{"compound": "InGaZnO4", "space_group": "P2/m", "system": "Pt_Ga defect, cation-ordered structure, total magnetic moment 0 μB for q = +1 and 1 μB for q = 0", "method": "HISS", "remark": "this method missed its lab check", "transition level above valence band (+1/0) [eV]": 1.71, "transition level below conduction band (+1/0) [eV]": 2.33}
{"compound": "copper interstitial in amorphous HfSiO4", "system": "q = -1 e, Fermi level in mid-gap, arithmetic mean over the global-minimum sites of the cells", "method": "r2SCAN+rVV10 on r2SCAN geometries", "remark": "not checked against measurements; a learned potential made the glass", "solution energy (against bulk Cu) [eV]": 3.04, "solution energy (against a free Cu atom) [eV]": -1.10}
{"compound": "heavily Al-doped Si3Ge (P-4m2) with 2.08% substitution on the Si sublattice (7.5×10²⁰ cm⁻³)", "system": "ordered alloy, periodic array of neutral dopants, site beside 2 Si and 2 Ge, at the undoped r2SCAN lattice, site symmetry mm2, no spin-orbit coupling", "method": "TASK on r2SCAN geometries", "remark": "the same calculation in HSE06 missed its lab check; another form is close in energy, and other methods may prefer it", "calculated change in the band gap (undoped host with as many holes in jellium) [eV]": 0.017, "optical effective mass (undoped host with as many holes in jellium) [m_e]": 0.316, "unscreened plasma energy (undoped host with as many holes in jellium) [eV]": 1.81}
{"compound": "SiCl4 adsorbed on diamond(100)-(2×1) with one H on each dimer atom", "system": "not dissociated, surface concentration 0.99E14 cm-2", "method": "r2SCAN+rVV10", "shortest nonbonded distance from adsorbate Cl to surface H [Å]": 2.92, "largest change in Si-Cl bond length on adsorption [Å]": 0.002}
{"compound": "LaCl3(10-10)", "system": "reaction La* + TMEDA(g) → La(TMEDA)* (TMEDA = tetramethylethylenediamine) at a top La atom (originally bonded to 8 Cl), 1.96 nm² cell", "method": "ωB97M-V//r2SCAN+rVV10", "remark": "not checked against measurements; a state may be metastable", "reaction energy of the ligand's uptake [eV]": -1.33}
{"compound": "SiC", "space_group": "P63mc", "system": "B on Si's site at the C core of the basal 90° Shockley partial, 4H polytype, Burgers vector 1/3⟨1-100⟩, line along ⟨11-20⟩, glide plane (0001), core structure: glide set, with the double-period reconstruction, one defect per 12.3 Å of line", "method": "HSE06 on r2SCAN geometries", "remark": "the same calculation in r2SCAN missed its lab check in Si", "binding energy to the dislocation (positive if they attract, Fermi level 0.49 eV above the valence band) [eV]": 1.70, "binding energy to the dislocation (positive if they attract, Fermi level 2.91 eV above the valence band) [eV]": 0.45}
{"compound": "O interstitial in amorphous In-Ga-Zn-O (In:Ga:Zn = 3:1:1)", "system": "at a site where it rests at charge 0 as a peroxide ion, with O bonded to Zn at 2.01 Å, Zn at 2.01 Å, Zn at 2.09 Å, and O bonded to Zn at 1.95 Å, In at 2.42 Å, Zn at 2.46 Å, Fermi level at the conduction band minimum, against ½O2", "method": "r2SCAN", "remark": "a learned potential made the glass; not checked against measurements, and a related check on crystals missed; one site in one model", "formation energy (charge 0) [eV]": 0.92, "formation energy (charge -2) [eV]": -0.44}
{"compound": "gaseous W(OMe)2⁻", "system": "quartet, anion of: dimethoxotungsten", "method": "ωB97X-D3(BJ)", "remark": "the ion is at best metastable", "Hirshfeld charge on the W atom [e]": -0.19, "Hirshfeld charge on each methoxo ligand [e]": -0.41, "Hirshfeld spin population on the W atom": 2.84, "Hirshfeld spin population on each methoxo ligand": 0.08}
{"compound": "C-substituted HfO2 (monoclinic, P21/c) with a C cation fraction of 6.25%", "system": "stress-free, Hf30C2O64 SQS supercell, one configuration", "method": "HSE06", "mean static permittivity (at fixed strain)": 16.0, "lowest principal static permittivity (at fixed strain)": 14.2, "middle principal static permittivity (at fixed strain)": 16.6, "highest principal static permittivity (at fixed strain)": 17.2}
{"compound": "Pt", "space_group": "Fm-3m", "method": "r2SCAN", "remark": "run without spin, though r2SCAN would give the crystal moments", "lattice constant a [Å]": 3.944, "lab value": "a = 3.931 Å (fcc, 293 K)"}
{"compound": "clean RuAl(110) surface with an adsorbed Cu_3 cluster", "system": "non-reacted adsorption configuration", "method": "r2SCAN+rVV10", "remark": "this method missed its lab check; the program warned about an electronic state; the slab's magnetism may be an artefact", "energy of the heaped or upright form less the flat-lying form [eV]": 1.38}
{"compound": "Ti(C2H5)F3* → TiF3* + C2H5* on Al-terminated γ-TiAl(110)", "method": "optB88-vdW//rev-vdW-DF2", "remark": "this method puts whole depositions too far uphill", "reaction energy (each species adsorbed separately) [eV]": 0.63}
{"compound": "WO3", "space_group": "P2_1/c", "system": "H_i defect", "method": "HSE06", "remark": "a lower state may be missing; a less sure level; the host's gap is unsure", "transition level above valence band (+1/0) [eV]": 2.94, "transition level below conduction band (+1/0) [eV]": 0.17}
{"compound": "Ba-substituted perovskite SrTiO3 (4 Ba on Sr sites per 8 formula units)", "system": "one quasi-random cell, (001) film at +1% biaxial strain, space group Ama2, pseudocubic axes a ≤ b", "method": "LDA", "remark": "the same calculation in PBEsol on the r2SCAN+rVV10 structure missed its lab check; for one orientation of the dopants", "optical permittivity along a": 6.04, "optical permittivity along b": 6.04, "optical permittivity along c": 6.40}
{"compound": "otherwise H-covered Si0.5Ge0.5(001)-2×1", "system": "gain peak (mostly the symmetric Si-H stretch of SiH3 bonded to Si) in the infrared difference spectrum (after less before, reacting groups only, field normal to the surface, 20 cm-1 line width) of the step Si2H6(g) → SiH3* + SiH3* (at the two atoms of one dimer (bare Si and bare Si)), 2.5 nm² cell", "method": "r2SCAN+rVV10", "remark": "not checked against measurements; this method's intensities are noisy on Si and Ge, and weak ones by twofold or more; the product may have lower forms", "infrared intensity gained (per cell, as that of one line of the same height) [km/mol]": 42}
{"compound": "amorphous 2:1:1 indium-gallium-zinc oxide", "system": "In atom (neighbours O at 2.13, 2.16, 2.22, 2.24, 2.25, 2.28 and 2.45 Å; nearest metal Ga at 3.00 Å; 3.58 Å from the defect) at an O vacancy holding one H (charge 0; as H on metal; the missing O was bonded to 3 In and 1 Ga; nearest metals In at 1.8 Å, In at 2.4 Å, Ga at 2.5 Å, In at 3.5 Å and In at 3.6 Å)", "method": "HSE06 on r2SCAN geometries", "remark": "not checked against measurements; a learned potential made the glass; this method's Ga and In couplings were 30 to 70% too small in two measured radicals; the isotropic part lacks core polarization; this form is never the stable one in HSE06", "isotropic ¹¹⁵In hyperfine coupling [MHz]": 73.2, "principal ¹¹⁵In hyperfine value (smallest in size) [MHz]": 69.4, "principal ¹¹⁵In hyperfine value (middle in size) [MHz]": 70.0, "principal ¹¹⁵In hyperfine value (largest in size) [MHz]": 80.2}